{"compound": "CdIn2SnO6", "space_group": "R3", "method": "SevenNet-0 (machine-learned potential)", "lowest ω_opt(Γ) (< 0 if imaginary) [cm^-1]": 94.77}
{"compound": "In3AlSb3As", "space_group": "Pmm2", "method": "r2SCAN meta-GGA", "remark": "doubtful: the gap is so narrow that the bands may be inverted", "harmonic mean of the directional hole effective masses [mₑ]": 0.308}
{"compound": "intermetallic Mg4IrCu", "space_group": "I422", "system": "10 GPa", "method": "PET-OMAD-S (machine-learned potential)", "volume [Å³/atom]": 16}
{"compound": "intermetallic V2In", "space_group": "I4/mmm", "method": "PBEsol+DMFT", "largest long-lived d-shell local moment in the paramagnetic state [μ_B]": 0.282, "largest instantaneous d-electron local moment [μ_B]": 1.942, "quasiparticle mass enhancement factor m*/mb": 1.385}
{"compound": "strontium nickel germanide SrNiGe", "space_group": "P4/nmm", "method": "HSE06 hybrid DFT", "density of states within about 0.2 eV of the Fermi energy [states/eV per atom]": 0.625}
{"compound": "barium strontium zinc oxide BaSr2Zn3O6", "space_group": "C2", "system": "4.5 GPa", "method": "DFT (PBEsol)", "remark": "without LO-TO splitting", "highest-frequency Γ mode without LO–TO splitting [cm^-1]": 665}
{"compound": "ordered Zr0.5Ti0.5Si", "space_group": "Pmn2_1", "method": "HISS", "calculated VBM–CBM gap [eV]": 0.0}
{"compound": "intermetallic TiIrCoIn", "space_group": "F-43m", "system": "fixed ScIrCoIn cell", "method": "DFT (PBEsol)", "density of states within about 0.2 eV of the Fermi energy [states/eV per atom]": 0.423, "Fermi velocity averaged over the Fermi surface [10⁵ m/s]": 3.364, "electron spin polarization in an energy window around EF [%]": 81.09, "maximum local spin moment [μ_B]": 1.054}
{"compound": "Ag2Cu3Al2", "space_group": "C2/m", "method": "r2SCAN meta-GGA", "lowest ω_opt(Γ) (< 0 if imaginary) [cm^-1]": 74.82}
{"compound": "lanthanum scandium indium oxide La2ScInO6", "space_group": "R-3", "method": "DFT (PBEsol)", "calculated direct band gap [eV]": 4.400}
{"compound": "intermetallic TaMnRu2", "space_group": "P4/mmm", "method": "DFT (PBEsol)", "volume [Å³/atom]": 14}
{"compound": "Mg2AlIn3Se8", "space_group": "R-3m", "method": "PET-OMAD-S (machine-learned potential)", "VRH shear modulus G [GPa]": 14.03, "modulus of elasticity (Hill average) [GPa]": 38.90, "highest zone-center phonon frequency of the computed cell [cm^-1]": 291.0, "enthalpy of mixing ΔH_mix from the Fd-3m end members MgAl2Se4 and MgIn2Se4 [meV per atom]": 7.476, "ν_VRH": 0.387, "longitudinal acoustic velocity (polycrystalline average) [km s⁻¹]": 3.882}
{"compound": "ordered ZrZnGa0.5Al0.5", "space_group": "P-6m2", "method": "HSE06 hybrid DFT", "density of states within about 0.2 eV of the Fermi energy [states/eV per atom]": 0.331, "VRH shear modulus G [GPa]": 84.18, "modulus of elasticity (Hill average) [GPa]": 202.9, "elastic modulus C11 [GPa]": 225.6, "elastic modulus C12 [GPa]": 46.35, "elastic modulus C13 [GPa]": 79.22}
{"compound": "yttrium silver oxide Y3AgO6", "space_group": "P2/m", "method": "rMS-RPBEl", "volume [Å³/atom]": 14}
{"compound": "ordered Ga0.25Al0.75As0.75Sb0.25", "space_group": "Amm2", "method": "HSE06 hybrid DFT", "calculated VBM–CBM gap [eV]": 0.9}
{"compound": "intermetallic Ni2Al3", "space_group": "P6_3/mmc", "system": "fixed Ni2Si3 cell", "method": "HSEsol", "density of states within about 0.2 eV of the Fermi energy [states/eV per atom]": 0.351}